Simulation summary

r2SCAN meta-GGA run on BaSr₂RuSb₂O₆ (space group #156) (remark: doubtful: the cell and its end members may not have kept one structure) finished: alloy formation enthalpy from the P-3m1 parent compounds Ba₃RuSb₂O₆ and Sr₃RuSb₂O₆ = 2.802 meV/atom